Task: estimate the SevenNet-0 (machine-learned potential) result for orthorhombic Ca4MgTeS4 [Immm, orthorhombic].
Answer: bulk modulus B 51 GPa

Q: What does PET-OMat-S (machine-learned potential) give for rhombohedral La2RhSe [R-3m, rhombohedral]?
A: The bulk modulus B is 62 GPa.

Q: What does SevenNet-l3i5 (machine-learned potential) give for monoclinic Al2InGa3As2Sb4 [C2, monoclinic]?
A: The bulk modulus B is 51 GPa.

Q: What does SevenNet-l3i5 (machine-learned potential) give for PdNi2Zn3 [P4/mmm]?
A: The bulk modulus B is 158 GPa.

Task: estimate the DFT-PBEsol result for tetragonal Mn3Fe3Ni4 [P4/mmm, tetragonal] (remark: doubtful).
Answer: bulk modulus B 222 GPa

Task: estimate the DFT-PBEsol result for tetragonal Ba2SrIn [P4/mmm, tetragonal].
Answer: bulk modulus B 15 GPa

Task: estimate the EAM (force field) result for orthorhombic Pt3AgCu4 [Pmm2, orthorhombic].
Answer: bulk modulus B 160 GPa

Q: What does DFT-PBEsol give for tetragonal Rb2RuCl4Br2 [I4/mmm, tetragonal]?
A: The bulk modulus B is 14 GPa.

Q: What does PET-OMat-S (machine-learned potential) give for Sr2PtIn6 [P-3m1]?
A: The bulk modulus B is 44 GPa.

Q: What does DFT-r2SCAN give for monoclinic MgZn2SSe2 [Cm, monoclinic]?
A: The bulk modulus B is 63 GPa.

Q: What does DFT-PBEsol give for hexagonal dizirconium silicide [P-62m, hexagonal]?
A: The bulk modulus B is 133 GPa.

Task: estimate the PET-OMat-S (machine-learned potential) result for monoclinic Ta2WMo8 [C2/m, monoclinic].
Answer: bulk modulus B 245 GPa